DFT results

GGA-PBE predicts that a 2D sheet of MnBi₂Se₂Te₂ in No. 166 (2 layers) has a net magnetic moment of 0.7 μB per atom.
r2SCAN+D3(BJ) predicts that the (100) rutile IrO₂ surface (4.5 Å film) has a density of states within about 0.2 eV of the Fermi level of 0.806 states/eV per atom.
EAM (force field) gives Al₁₂Ag₃Au in No. 229 a volume of 17 Å³ per atom.
GGA-PBEsol predicts that titanium-site vanadium in HfZr₂TiO₈ in No. 82 (1 in 4) has a substitution energy of 2.5 eV.
PBE+D3(BJ) predicts that the (100) In₃NAs₂ surface in No. 44 (8.0 Å film) has a calculated smallest direct gap of 0.820 eV.
GGA-PBE predicts that the (110) surface of chalcopyrite ZnSnAs2 in I-42d (6.2 Å film) has an ionization potential of 4.9 eV.
GGA-PBEsol gives the (100) Ge₄S₃Se₅ surface in No. 5 (10.2 Å film) a calculated smallest direct gap of 1.258 eV.
PET-OMAD-S (machine-learned potential) gives YCuAsP in No. 129 an elastic constant C44 of 50.12 GPa, a Poisson's ratio (Hill average) of 0.262, a longitudinal speed of sound in a polycrystal of 5.399 km/s, a transverse speed of sound in a polycrystal of 3.066 km/s and an elastic Debye temperature of 393.3 K.